Calculations on monoclinic lutetium nickelate (0 0 1) (half a plane of O termination above Ni and, on the other side, half a plane of O termination above LuO) with r2SCAN yield a mean surface energy of 1.95 J/m² and a mean tensile surface stress averaged over directions of 0.8 N/m.
With r2SCAN, we obtain for WBe22 (1 1 1) (Fd-3m, #227) (6 Be termination above 3 Be and, on the other side, 10 Be termination above 6 Be) a mean surface energy of 2.06 J/m² and a mean tensile surface stress averaged over directions of 1.8 N/m.
Calculations on Sc3Te4 (0 0 1) (C2/m, #12) (Te termination above Sc and, on the other side, Sc termination above Te) with r2SCAN+rVV10 yield a mean surface energy of 0.93 J/m² and a mean tensile surface stress averaged over directions of 0.6 N/m.
Calculations on LuCoC (0 0 1) (P42/mmc, #131) (half a plane of Lu termination above CoC) with r2SCAN yield a mean surface energy of 2.39 J/m² and a mean tensile surface stress averaged over directions of 0.4 N/m.
With r2SCAN, we obtain for the (100) surface of Ba2ZrTiO6 (Fm-3m) (ending in Ba2O2 over ZrTiO4 and, on the other side, ending in ZrTiO4 over Ba2O2) a mean surface energy of 1.15 J/m², a filled surface states above valence top of 1.06 eV and a mean tensile surface stress averaged over directions of 2.1 N/m.
Calculations on the (001) surface of Y4PtGa3 (Imm2) (ending in Y over Pt and, on the other side, ending in Y over Ga) with r2SCAN yield a mean surface energy of 0.94 J/m² and a mean tensile surface stress averaged over directions of 1.1 N/m.
Calculations on YRh3O6 (1 1 0) (Cmmm, #65) (O termination above 2 Rh and, on the other side, 2 O termination above YRh) with r2SCAN yield a mean surface energy of 1.52 J/m² and a mean tensile surface stress averaged over directions of 1.8 N/m.
With r2SCAN, we obtain for molybdenum diphosphide (0 2 1) (Cmc21, #36) (half a plane of P termination above P and Mo and, on the other side, half a plane of P termination above P and P) a mean surface energy of 1.61 J/m² and a mean tensile surface stress averaged over directions of 2.9 N/m.